Computed values

| compound | space group | observed | method | remark | formation energy [eV per atom] |
|---|---|---|---|---|---|
| SiIBr2 | C2/m | - | MACE-MPA-0+D3(BJ) (machine-learned potential) | - | -0.9 |
| lithium cyanide | Pmmn, No. 59 | LiCN (Pnma): formation enthalpy -121 kJ/mol | PBEsol | - | -0.2 |
| C22H15I2O6P | P1, No. 1 | - | HSE06+D3(BJ) | doubtful: it includes the strain energy of another functional's geometry | -0.3 |
| YAu | Cmcm | - | r²SCAN+SOC | - | -1.0 |
| chalcopyrite lithium gallium selenide | - | - | r2SCAN | - | -1.1 |
| PtSnO4 | I41md, No. 109 | - | r2SCAN | - | -1.3 |
| ZrSrSbAsO8 | Cm, No. 8 | - | WC | doubtful: it includes the strain energy of another functional's geometry | -2.0 |
| AuAgPt8 | P2/m, No. 10 | - | SCAN | doubtful: it includes the strain energy of another functional's geometry | 0.0 |
| In2ZrHf3C2 | P-6m2, No. 187 | - | PET-OMat-S (machine-learned potential) | - | -0.7 |
| ZnMg3Se2Te2 | R3m, No. 160 | - | PET-OMat-S (machine-learned potential) | - | -0.9 |
| Al4ZnMgO8 | Amm2, No. 38 | - | MACE-MPA-0+D3(BJ) (machine-learned potential) | - | -2.9 |
| Al4TeSe5 | C2, No. 5 | - | LDA | - | -0.7 |